Calculated properties

HSE gives Al4 Ba1 S4 Se4 Sr1 in C222, No. 21 (at 4 GPa) (remark: without LO-TO splitting) a top optical phonon of 508 cm-1.

sX-LDA gives Hf1 N1 Zr3 in Pm-3m, No. 221 a density of states within about 0.2 eV of the Fermi level of 0.829 states/eV per atom.